Q: What does r2SCAN+rVV10 give for the reaction O-H* + SiH3(NiPr2) → O-SiH3* + HNiPr2 (first ligand exchange) on hydroxylated monoclinic ZrO2(-111), with 2.3 terminal OH, 2.3 bridging OH and 2.3 H2O per nm² (1.33 nm² cell) (remark: other bonds change too)?
A: The net Bader charge of the reacting O atom at the saddle point is -1.30 e, the net Bader charge of the reacting H atom at the saddle point is 0.56 e, the net Bader charge of the reacting Si atom at the saddle point is 3.02 e and the net Bader charge of the reacting N atom at the saddle point is -1.41 e.

Q: What does r2SCAN+rVV10 give for the etch step *Cu + *OH + HBr(g) → *Cu-Br + H2O(g) (HBr turning OH into H2O; once the site has reacted with 1 HBr) on uncovered Cu2O (111) crystal face (cell area 1.24 nm²) (remark: the saddle covers only a later part of the step; the surface is metastable, as it has a lower form; charges from the smooth valence density)?
A: The net Bader charge on the O atom involved in the reaction at the transition state is -1.25 e, the net Bader charge on the Br atom involved in the reaction at the transition state is -0.10 e and the net Bader charge on the H atom involved in the reaction at the transition state is 0.20 e.

Q: What does r2SCAN+rVV10 give for the reaction Co(CO)3(NO) → Co(CO)2(NO)* + CO (neutral ligand's displacement) on hydroxylated α-Al2O3(0001), with 15.3 bridging OH per nm² (1.37 nm² cell)?
A: The net Bader charge of the reacting O atom at the saddle point is -1.47 e, the net Bader charge of the reacting Co atom at the saddle point is 0.82 e and the net Bader charge of the reacting C atom at the saddle point is 1.13 e.

Q: What does r2SCAN+rVV10 give for the reaction O-H* + O-AlMe(OiPr)* → (O)2Al(OiPr)* + CH4 (later ligand exchange; following O-H* + AlMe2(OiPr) → O-AlMe(OiPr)* + CH4; the grafted Al is bonded to two O and one OH of the surface) on hydroxylated monoclinic HfO2(001), with 7.6 bridging OH per nm² (1.06 nm² cell) (remark: charges from the smooth valence density)?
A: The q_Bader(reacting O) at the TS is -1.37 e, the q_Bader(reacting H) at the TS is 0.43 e, the q_Bader(reacting Al) at the TS is 2.47 e and the q_Bader(reacting C) at the TS is -0.58 e.